HSE06 on r2SCAN geometries run on BP (F-43m) with S on 1.56% of the P sites (6.7×10²⁰ cm⁻³), periodic array of neutral dopants, at the undoped r2SCAN lattice, no spin-orbit coupling (remark: not checked against measurements) finished: number of free electrons per dopant = 1, theoretical band gap of the undoped host = 1.963 eV
TASK on r2SCAN geometries run on α-Ga₂O₃ in space group R-3c with Zr on 1.56% of its Ga sites, N(Zr) = 6.5×10²⁰ cm⁻³, periodically doped with neutral impurities, r2SCAN cell parameters from before doping, excluding SOC (remark: not checked against measurements) finished: number of free electrons per dopant = 1
LAK on r2SCAN geometries run on InSb (F-43m) with Sn on 3.12% of the In sites (4.5×10²⁰ cm⁻³), periodic array of neutral dopants, at the undoped r2SCAN+rVV10 lattice, no spin-orbit coupling (remark: not checked against measurements) finished: number of free electrons per dopant = 1
HSE06 on r2SCAN geometries run on InN (space group P6_3mc) doped with 8.9×10²⁰ cm⁻³ of Te replacing 2.78% of the N atoms, periodically doped with neutral impurities, r2SCAN cell parameters from before doping, excluding SOC (remark: not checked against measurements) finished: number of free electrons per dopant = 1, theoretical band gap of the undoped host = 0.660 eV
r²SCAN run on MgZnO2 (Pmc21) with In on 12.5% of the Zn sites (2.6×10²¹ cm⁻³), ordered alloy, periodic array of neutral dopants, at the undoped r2SCAN lattice, no spin-orbit coupling (remark: not checked against measurements) finished: number of free electrons per dopant = 1
TASK on r2SCAN geometries run on MgZnO2 (Pmc21) with F on 3.12% of the O sites (1.3×10²¹ cm⁻³), ordered alloy, periodic array of neutral dopants, site beside 2 Mg and 2 Zn, at the undoped r2SCAN lattice, site symmetry m, no spin-orbit coupling (remark: not checked against measurements; another form is close in energy, and other methods may prefer it) finished: number of free electrons per dopant = 1